Calculations on a surface N atom (bonded to H and Si, and to C of the adsorbate; 1.2 Å below the adsorbate-free surface's top heavy atom) beside reacted CF3COOH (inserted into a surface Si-N bond) on a-Si2N2O whose surface holds 1.7 NH2, 3.4 OH and 3.4 NH per nm² (adsorption density 0.85 nm⁻²) with PBEsol ΔSCF on r2SCAN+rVV10 geometries (remark: its lab check passed, but had no case like this; one small patch, and a learned potential made the glass; the surface is metastable, as it has a lower form; other products may be lower) yield a binding energy Eb of the nitrogen 1s level with respect to the vacuum level of the surface without adsorbates (calibrated to one measured line) of 403.70 eV and a N 1s binding energy shift relative to the substrate peak of 1.41 eV.
With PBEsol ΔSCF on r2SCAN+rVV10 geometries, we obtain for a surface N atom (bonded to 2 Si, and to Si of the adsorbate; 0.2 Å below the adsorbate-free surface's top heavy atom) beside reacted SiMe3(NHSiMe3) (split into C5H16NSi2 (on N and Si) and CH3 (on Si)) on bare β-Si3N4(0001) (coverage 0.67 per nm²) (remark: its lab check passed, but had no case like this; the surface is metastable, as it has a lower form; other products may be lower) a binding energy Eb of the nitrogen 1s level with respect to the vacuum level of the surface without adsorbates (calibrated to one measured line) of 403.23 eV and a N 1s binding energy shift relative to the substrate peak of 0.41 eV.
With HSE06 ΔSCF on r2SCAN+rVV10 geometries, we obtain for an N atom (bonded to 2 C and Hf) of intact adsorbed Hf(NMe2)4 on AlN(0001) with 75% OH and 25% H2O on the top-layer Al sites (adsorption density 1.00 nm⁻²) (remark: its lab check passed, but had no case like this; the slab has an unscreened polarization field; the surface is metastable, as it has a lower form; the slab's own field lowers the top's lines by roughly 0.55 eV against the substrate's; at best metastable, as a reacted form is lower) a binding energy Eb of the nitrogen 1s level with respect to the vacuum level of the surface without adsorbates (calibrated to one measured line) of 402.09 eV and a N 1s binding energy shift relative to the substrate peak of 0.20 eV.
With r2SCAN ΔSCF on r2SCAN+rVV10 geometries, we obtain for an N atom (in a molecule with no bond to the surface; bonded to 2 C and Si) of intact adsorbed trimethyl(pyrrolidino)silane on Ru(0001) with 1 ML of H in fcc sites (adsorption density 0.99 nm⁻²) (remark: its lab check passed, but had no case like this; the hole is probably overscreened in this small cell) a binding energy of the N 1s photoemission line (zero at the Fermi level, calibrated using one measured line) of 397.53 eV.
Calculations on an N atom (bonded to 6 Ti at 2.11 to 2.13 Å; 4.2 Å into the electrode from the electrode's outer plane) in a stack of TiN(001)/a-Ta2O5/TiN(001) stack with LAK ΔSCF on r2SCAN geometries (remark: atoms' shifts narrowly missed their lab check; one small model of the interface) yield a N 1s CEBE (zero at EF, scale calibrated to one measured line) of 397.08 eV and a N 1s core-level shift (CLS) with respect to the mean line inside the electrode of -0.02 eV.
Calculations on a surface N atom (bonded to 3 Ga, and to Al of the adsorbate; 0.1 Å above the adsorbate-free surface's top heavy atom; one of 2 alike) beside reacted AlMe3 (split into CH3Al (on Ga and N) and 2 × CH3 (on Ga)) on bare GaN(10-10) (coverage 1.01 per nm²) with PBEsol ΔSCF on r2SCAN+rVV10 geometries (remark: its lab check passed, but had no case like this; other products may be lower) yield a binding energy Eb of the nitrogen 1s level with respect to the vacuum level of the surface without adsorbates (calibrated to one measured line) of 401.91 eV and a N 1s binding energy shift relative to the substrate peak of -0.17 eV.
Calculations on an N atom (bonded to 2 H and N, and to Hf of the surface; donating an H bond to O) of intact adsorbed N2H4 on monoclinic HfO2(001) hydroxylated to 7.6 bridged OH groups/nm² (adsorption density 0.95 nm⁻²) with HSE06 ΔSCF on r2SCAN+rVV10 geometries (remark: its lab check passed, but had no case like this) yield a binding energy Eb of the nitrogen 1s level with respect to the vacuum level of the surface without adsorbates (calibrated to one measured line) of 405.84 eV.
Calculations on an N atom (bonded to 3 C, and to Si of the surface) of intact adsorbed NMe3 on bare, unpassivated NiSi(010) (space group No. 62, Pnma setting, b shortest) (adsorption density 0.89 nm⁻²) with RPBE ΔSCF on r2SCAN+rVV10 geometries (remark: its lab check passed, but had no case like this; the thin slab distorts; the surface is metastable, as it has a lower form) yield a binding energy of the N 1s photoemission line (zero at the Fermi level, calibrated using one measured line) of 401.11 eV.
Calculations on an N atom (in a molecule with no bond to the surface; bonded to 2 C and Si; accepting an H bond from O) of intact adsorbed SiMe3(NMe2) on hydroxylated α-Al2O3(0001) surface with 15.3 bridging OH groups per nm² (adsorption density 0.73 nm⁻²) with PBEsol ΔSCF on r2SCAN+rVV10 geometries (remark: its lab check passed, but had no case like this) yield a binding energy Eb of the nitrogen 1s level with respect to the vacuum level of the surface without adsorbates (calibrated to one measured line) of 403.36 eV.
Calculations on a surface N atom (bonded to 3 Ta, and to W of the adsorbate; 0.7 Å above the adsorbate-free surface's top heavy atom) beside intact adsorbed W(NtBu)2(NMe2)2 on bare cubic TaN(100), distorted (coverage 0.65 per nm²) with PBEsol ΔSCF on r2SCAN+rVV10 geometries (remark: its lab check passed, but had no case like this; the thin slab distorts; the surface is metastable, as it has a lower form; the slab is probably too thin, so it may be 0.4 eV off; at best metastable, as a reacted form is lower; a bond of the surface opens) yield a binding energy of the N 1s photoemission line (zero at the Fermi level, calibrated using one measured line) of 397.24 eV and a N 1s binding energy shift relative to the substrate peak of -1.40 eV.
Calculations on an N atom (in C6H15InN; bonded to 3 C; accepting an H bond from O) of the adsorbed product of the step O-H* + InMe2(dmp) → O-InMe(dmp)* + CH4 (dmp = 3-dimethylaminopropyl) on hydroxyl-terminated wurtzite ZnO(0001) with bridging OH at a surface density of 5.6 nm⁻² (adsorption density 0.92 nm⁻²) with PBEsol ΔSCF on r2SCAN+rVV10 geometries (remark: its lab check passed, but had no case like this; the slab has an unscreened polarization field; the slab's own field lowers the top's lines by roughly 0.2 eV against the substrate's; the product may have lower forms) yield a binding energy Eb of the nitrogen 1s level with respect to the vacuum level of the surface without adsorbates (calibrated to one measured line) of 403.26 eV.
With HSE06 ΔSCF on r2SCAN+rVV10 geometries, we obtain for an N atom (in a molecule with no bond to the surface; bonded to 2 C and Si; accepting an H bond from O) of intact adsorbed SiH3(NiPr2) on a-InGaZnO4 functionalized with OH at 6.9 groups/nm² (adsorption density 0.86 nm⁻²) (remark: its lab check passed, but had no case like this; one small patch, and a learned potential made the glass; the surface is metastable, as it has a lower form) a binding energy Eb of the nitrogen 1s level with respect to the vacuum level of the surface without adsorbates (calibrated to one measured line) of 403.42 eV.
With RPBE ΔSCF on r2SCAN+rVV10 geometries, we obtain for an N atom (bonded to 2 H and C) of intact adsorbed aniline on bare Pd(111) (coverage 0.95 per nm²) (remark: its lab check passed, but had no case like this) a binding energy of the N 1s photoemission line (zero at the Fermi level, calibrated using one measured line) of 399.08 eV.
With r2SCAN ΔSCF on r2SCAN+rVV10 geometries, we obtain for an N atom (in a molecule with no bond to the surface; bonded to 2 H and N; accepting an H bond from O; one of 2 alike) of intact adsorbed N2H4 on Si(100)-(2×1), with one OH and one H on each dimer, and every OH on the same side of the row (coverage 0.85 per nm²) (remark: the surface is metastable, as it has a lower form) a binding energy Eb of the nitrogen 1s level with respect to the vacuum level of the surface without adsorbates (calibrated to one measured line) of 405.61 eV.
With PBEsol ΔSCF on r2SCAN+rVV10 geometries, we obtain for an N atom (bonded to 2 C and Ta, and to W of the surface; one of 3 alike) of intact adsorbed Ta(NMe2)5 on adsorbate-free W(110) (adsorption density 0.88 nm⁻²) (remark: its lab check passed, but had no case like this; partly dissociated, with a bond stretched by over 18%; at best metastable, as a reacted form is lower) a binding energy of the N 1s photoemission line (zero at the Fermi level, calibrated using one measured line) of 398.70 eV.
With r2SCAN ΔSCF on r2SCAN+rVV10 geometries, we obtain for an N atom (in C4H12NO3Si; bonded to 2 C and Si; accepting an H bond from O) of the adsorbed product of the step O-SiH2(NEt2)* + O3 → O-SiH(NEt2)(OOOH)* (earlier: SiH2(NEt2)2 binds at O-H and loses NEt2 as HNEt2) on α-cristobalite SiO2(101) with 4.9 single silanols per nm² (coverage 0.61 per nm²) (remark: its lab check passed, but had no case like this; the product may have lower forms) a binding energy Eb of the nitrogen 1s level with respect to the vacuum level of the surface without adsorbates (calibrated to one measured line) of 404.36 eV.